Simulation summary

Within r2SCAN ΔSCF on r2SCAN+rVV10 geometries, a surface Hf atom (bonded to 6 O, and to N of the adsorbate; 1.3 Å below the adsorbate-free surface's top heavy atom) beside intact adsorbed pyridine on bare monoclinic HfO2(-111) (coverage 0.76 per nm²) (remark: its lab check passed, but had no case like this; less sure for a transition metal in a compound) is found to have a core-level Hf 4f7/2 binding-energy shift (relative to the substrate's own line) of 0.03 eV, an initial-state part of the Hf 4f7/2 shift (relative to the substrate's own line) of -0.01 eV and a final-state (screening) part of the Hf 4f7/2 shift (relative to the substrate's own line) of 0.04 eV.